Calculated properties

According to DFT (PBE), Ta2O5 in I4/mmm has a structural energy difference relative to the Cmmm form of 107.2 meV atom⁻¹.